Simulation summary

| crystal | system | functional | remark | result |
|---|---|---|---|---|
| Ge(110):H (1 H per top Ge) | etch step (*Ge)(*GeH)2Ge• + FNO(g) → (*Ge)(*GeH)2GeF + NO(g) (the dangling bond taking F from FNO), 1.36 nm² slab model | HSE06-D3(BJ)//r2SCAN+rVV10 | its k-points omit Γ, so the gap may be too wide | calculated gap of the thin slab with its surface states (before the step) 1.14 eV; highest occupied level of the slab (before the step, relative to vacuum) -5.04 eV; lowest unoccupied level of the slab (before the step, relative to vacuum) -3.90 eV; calculated gap of the thin slab with its surface states (after the step, with any gaseous product gone) 2.48 eV; highest occupied level of the slab (after the step, with any gaseous product gone, relative to vacuum) -5.35 eV; lowest unoccupied level of the slab (after the step, with any gaseous product gone, relative to vacuum) -2.88 eV |
| a-Si3N4 with 4.3 NH2/nm² and 4.3 NH/nm² | etch step (*N)3SiF + HF(g) → (*N)2SiF2 + *NH (HF breaking the Si-N back bond, with a neighbouring group of the surface as the proton's relay), Si site with initial bond lengths Si-F 1.60 Å and Si-N 1.73, 1.76, 1.78 Å, breaking the 1.78 Å bond, 1.16 nm² cell | HSE06-D3(BJ)//r2SCAN+rVV10 | its edge-sharing tetrahedra may be unusually reactive; one patch of a glass that a learned potential made; one site of one small amorphous model; the surface is metastable, as it has a lower form | calculated gap of the thin slab with its surface states (with the products adsorbed) 4.60 eV |
| a-Si2N2O (1.7 NH2 nm⁻², 3.4 OH nm⁻², 3.4 NH nm⁻²) | etch step (*N)(*O)2SiF + HF(g) + H2O(g) → (*N)(*O)SiF2 + *OH + H2O(g) (HF breaking the Si-O back bond, with H2O as the proton's relay), Si bound before reaction to one F (1.59 Å), two O (1.62 and 1.62 Å) and one N (1.70 Å), of which the 1.62 Å bond breaks, 1.18 nm² in-plane cell | HSE06-D3(BJ)//r2SCAN+rVV10 | its edge-sharing tetrahedra may be unusually reactive; one patch of a glass that a learned potential made; one site of one small amorphous model; the surface is metastable, as it has a lower form | calculated gap of the thin slab with its surface states (after the step, with any gaseous product gone) 5.24 eV; highest occupied level of the slab (after the step, with any gaseous product gone, relative to vacuum) -6.43 eV; lowest unoccupied level of the slab (after the step, with any gaseous product gone, relative to vacuum) -1.19 eV |
| clean alpha-Al2O3 (1-102) | etch step *OH + *OH → *O + H2O(g) (H2O forming from OH and a neighbouring OH; once the site has reacted with 2 HCl), 1.22 nm² slab model | HSE06-D3(BJ)//r2SCAN+rVV10 | the initial surface may have a lower form | calculated gap of the thin slab with its surface states (before the step) 5.70 eV; highest occupied level of the slab (before the step, relative to vacuum) -8.18 eV; lowest unoccupied level of the slab (before the step, relative to vacuum) -2.48 eV |
| α-cristobalite SiO2(101) with 4.9 single silanols per nm² | etch step (*O)SiF3 + HF(g) + H2O(g) → *OH + H2O(g) + SiF4(g) (HF breaking the last Si-O back bond, with H2O as the proton's relay), 1.63 nm² cell | HSE06-D3(BJ)//r2SCAN+rVV10 | - | calculated gap of the thin slab with its surface states (before the step) 7.75 eV; highest occupied level of the slab (before the step, relative to vacuum) -9.21 eV; lowest unoccupied level of the slab (before the step, relative to vacuum) -1.46 eV; calculated gap of the thin slab with its surface states (after the step, with any gaseous product gone) 7.63 eV; highest occupied level of the slab (after the step, with any gaseous product gone, relative to vacuum) -9.02 eV; lowest unoccupied level of the slab (after the step, with any gaseous product gone, relative to vacuum) -1.39 eV |
| Si0.5Ge0.5(100)-(2×1), with one H on each dimer atom | etch step (*Ge)(*Si)(*SiH)GeH + H2O2(g) → (*Ge)(*Si)GeH(OH) + *SiH(OH) (H2O2 breaking the Ge-Si dimer bond), at the Ge that starts bonded to H at 1.54, Si at 2.40, Si at 2.46 and Ge at 2.44 Å, whose 2.46 Å bond breaks, 1.22 nm² cell | HSE06-D3(BJ)//r2SCAN+rVV10 | its k-points omit Γ, so the gap may be too wide; one random arrangement of the alloy | calculated gap of the thin slab with its surface states (before the step) 2.07 eV; highest occupied level of the slab (before the step, relative to vacuum) -5.26 eV; lowest unoccupied level of the slab (before the step, relative to vacuum) -3.19 eV; calculated gap of the thin slab with its surface states (after the step, with any gaseous product gone) 2.11 eV; highest occupied level of the slab (after the step, with any gaseous product gone, relative to vacuum) -5.28 eV; lowest unoccupied level of the slab (after the step, with any gaseous product gone, relative to vacuum) -3.18 eV |
| H-Si(100) surface (2×1, 1 H on each dimer atom) | etch step F2(g) → F (on a further Si and a further Si) + F (on the site's own Si), with the surface's Si-Si parted (the first reaction of F2 near the Si-Si dimer bond of (*Si)2(*SiH)SiH; biaxially strained by +2%), 1.23 nm² slab model | HSE06-D3(BJ)//r2SCAN+rVV10 | its k-points omit Γ, so the gap may be too wide | calculated gap of the thin slab with its surface states (before the step) 2.08 eV; highest occupied level of the slab (before the step, relative to vacuum) -5.67 eV; lowest unoccupied level of the slab (before the step, relative to vacuum) -3.59 eV; calculated gap of the thin slab with its surface states (with the products adsorbed) 1.63 eV |
| amorphous InGaZnO4 with 6.9 × 10¹⁴ OH groups/cm² | reaction O-H* + Zr(NEtMe)4 → O-Zr(NEtMe)3* + HNEtMe (first ligand exchange), lateral cell size 1.16 nm² | r2SCAN+rVV10 | one patch of a glass that a learned potential made | calculated gap of the thin slab with its surface states (before the step) 1.86 eV |